DFT results

Zn₃Ga₃Te₂SeI₃ [P31m, trigonal] by ωB97X -> computed direct band gap 6.011 eV
BaBi₂B₂O₇ [R32, rhombohedral] by B1WC -> computed direct band gap 3.865 eV
Mg2LuNbO6 [R3] by r2SCAN50 -> computed direct band gap 8.951 eV
CdHg2Zn3S6 [Pmm2] by DFT (PBEsol) -> computed direct band gap 0.724 eV